Simulation summary

- NiIn₂Te₄ [P3̄m1, no. 164]: r²SCAN spin-spiral energy gain over the lowest collinear state 1.7 meV per magnetic atom, twist rate of the spin spiral 565 ° per nm, spin-spiral wavelength λ 6 Å, angular deviation δθ from collinearity for the nearest twisted spin pair in the magnetic spiral 60 degrees
- Sr₂MnO₃ [Pca2₁, no. 29]: r²SCAN spin-spiral energy gain over the lowest collinear state 2.7 meV per magnetic atom, angular deviation δθ from collinearity for the nearest twisted spin pair in the magnetic spiral 71 degrees
- Cu₂FeAlO₄ [P3̄m1, no. 164]: r2SCAN+U spin-spiral energy gain over the lowest collinear state 0.4 meV per magnetic atom
- Ag₄CdFe₂SnO₈ [C2/m, no. 12]: r²SCAN spin-spiral energy gain over the lowest collinear state 2.0 meV per magnetic atom, twist rate of the spin spiral 281 ° per nm, spin-spiral wavelength λ 13 Å, angular deviation δθ from collinearity for the nearest twisted spin pair in the magnetic spiral 88 degrees
- Mn6CoIr2 [C2/m]: r²SCAN spin-spiral energy gain over the lowest collinear state 0.0 meV per magnetic atom, twist rate of the spin spiral 0 ° per nm, angular deviation δθ from collinearity for the nearest twisted spin pair in the magnetic spiral 0.00 degrees, proportion of the spin-twist energy penalty cancelled by competing interactions 0.00 %
- Cd₃IrO₆ [R3̄, no. 148]: r²SCAN spin-spiral energy gain over the lowest collinear state 0.0 meV per magnetic atom, proportion of the spin-twist energy penalty cancelled by competing interactions 15 %, angular deviation δθ from collinearity for the nearest twisted spin pair in the magnetic spiral 0.00 degrees, twist rate of the spin spiral 0 ° per nm
- Ba₃LaMo₃O₁₂ [P1̄, no. 2]: r2SCAN+U spin-spiral energy gain over the lowest collinear state 1.1 meV per magnetic atom, spin-spiral wavelength λ 22 Å, angular deviation δθ from collinearity for the nearest twisted spin pair in the magnetic spiral 89 degrees, twist rate of the spin spiral 166 ° per nm
- Co₇Pt [Fm3̄m, no. 225]: r²SCAN spin-spiral energy gain over the lowest collinear state 0.0 meV per magnetic atom, proportion of the spin-twist energy penalty cancelled by competing interactions 10 %, angular deviation δθ from collinearity for the nearest twisted spin pair in the magnetic spiral 0.00 degrees, twist rate of the spin spiral 0 ° per nm
- MnCoNi2Si2 [P-3m1]: r²SCAN spin-spiral energy gain over the lowest collinear state 0.0 meV per magnetic atom, twist rate of the spin spiral 0 ° per nm, angular deviation δθ from collinearity for the nearest twisted spin pair in the magnetic spiral 0.00 degrees
- CoFe3In4O12 [P63/mmc]: r2SCAN+U spin-spiral energy gain over the lowest collinear state 10.9 meV per magnetic atom, twist rate of the spin spiral 359 ° per nm, spin-spiral wavelength λ 10 Å, angular deviation δθ from collinearity for the nearest twisted spin pair in the magnetic spiral 61 degrees
- MnNi₄ [I4/m, no. 87]: r²SCAN spin-spiral energy gain over the lowest collinear state 0.0 meV per magnetic atom, proportion of the spin-twist energy penalty cancelled by competing interactions 15 %, angular deviation δθ from collinearity for the nearest twisted spin pair in the magnetic spiral 0.00 degrees, twist rate of the spin spiral 0 ° per nm
- CdMn₃Ti₂O₈ [Imm2, no. 44]: r2SCAN+U spin-spiral energy gain over the lowest collinear state 1.4 meV per magnetic atom, twist rate of the spin spiral 402 ° per nm, spin-spiral wavelength λ 9 Å, angular deviation δθ from collinearity for the nearest twisted spin pair in the magnetic spiral 90 degrees
- Fe₄Co [I4/mmm, no. 139]: r²SCAN spin-spiral energy gain over the lowest collinear state 0.0 meV per magnetic atom, proportion of the spin-twist energy penalty cancelled by competing interactions 35 %, angular deviation δθ from collinearity for the nearest twisted spin pair in the magnetic spiral 0.00 degrees, twist rate of the spin spiral 0 ° per nm
- FeAlRh₂O₆ [Cm, no. 8]: r2SCAN+U spin-spiral energy gain over the lowest collinear state 0.0 meV per magnetic atom, angular deviation δθ from collinearity for the nearest twisted spin pair in the magnetic spiral 0.00 degrees, twist rate of the spin spiral 0 ° per nm
- Ba₃Ni₂SeO₉ [P3m1, no. 156]: r2SCAN+U spin-spiral energy gain over the lowest collinear state 0.7 meV per magnetic atom, twist rate of the spin spiral 440 ° per nm, spin-spiral wavelength λ 8 Å, angular deviation δθ from collinearity for the nearest twisted spin pair in the magnetic spiral 60 degrees
- Hf₆MnBi₂ [P6̄2m, no. 189]: r²SCAN spin-spiral energy gain over the lowest collinear state 0.0 meV per magnetic atom, twist rate of the spin spiral 0 ° per nm, angular deviation δθ from collinearity for the nearest twisted spin pair in the magnetic spiral 0.00 degrees
- Cu₂Cr₂GeO₆ [C2/m, no. 12]: r2SCAN+U spin-spiral energy gain over the lowest collinear state 0.0 meV per magnetic atom, twist rate of the spin spiral 0 ° per nm, angular deviation δθ from collinearity for the nearest twisted spin pair in the magnetic spiral 0.00 degrees
- KGd₄H₃Br₈ [Pm, no. 6]: r²SCAN spin-spiral energy gain over the lowest collinear state 1.4 meV per magnetic atom, angular deviation δθ from collinearity for the nearest twisted spin pair in the magnetic spiral 82 degrees
- Mg₃VO₄ [R3̄m, no. 166]: r2SCAN+U spin-spiral energy gain over the lowest collinear state 10.1 meV per magnetic atom, twist rate of the spin spiral 403 ° per nm, spin-spiral wavelength λ 9 Å, angular deviation δθ from collinearity for the nearest twisted spin pair in the magnetic spiral 60 degrees
- Ca₄V₃O₇ [R3̄, no. 148]: r2SCAN+U spin-spiral energy gain over the lowest collinear state 3.1 meV per magnetic atom, twist rate of the spin spiral 293 ° per nm, spin-spiral wavelength λ 12 Å, angular deviation δθ from collinearity for the nearest twisted spin pair in the magnetic spiral 86 degrees
- NaMnScO₃ [R3m, no. 160]: r2SCAN+U spin-spiral energy gain over the lowest collinear state 15.2 meV per magnetic atom, twist rate of the spin spiral 376 ° per nm, spin-spiral wavelength λ 10 Å, angular deviation δθ from collinearity for the nearest twisted spin pair in the magnetic spiral 60 degrees
- kagome-staircase manganese orthovanadate: r2SCAN+U spin-spiral energy gain over the lowest collinear state 0.0 meV per magnetic atom, twist rate of the spin spiral 0 ° per nm, angular deviation δθ from collinearity for the nearest twisted spin pair in the magnetic spiral 0.00 degrees
- FeInO₃ [Pna2₁, no. 33]: r²SCAN spin-spiral energy gain over the lowest collinear state 0.0 meV per magnetic atom, proportion of the spin-twist energy penalty cancelled by competing interactions 15 %, angular deviation δθ from collinearity for the nearest twisted spin pair in the magnetic spiral 0.00 degrees, twist rate of the spin spiral 0 ° per nm
- MnCo₂Ge₂ [P3̄m1, no. 164]: r²SCAN spin-spiral energy gain over the lowest collinear state 0.0 meV per magnetic atom, twist rate of the spin spiral 0 ° per nm, angular deviation δθ from collinearity for the nearest twisted spin pair in the magnetic spiral 0.00 degrees